- unsupported 6-cation-layer HfO2 (101) slab cleaved from the tetragonal P42/nmc phase, Miller indices based on a 3.6 × 3.6 × 5.2 Å unit cell, unpassivated, 2 Gd_Hf + 1 V_O per 45 Å² cell, Gd in the first subsurface cation layer: LDA on r²SCAN+rVV10 geometries (remark: not checked against measurements; the doped film is only metastable) solution energy (taking up bixbyite Gd2O3 and giving off monoclinic HfO2) -0.750 eV per Gd, change on doping in the vacuum-level step (face near the dopants minus far face) -1.11 eV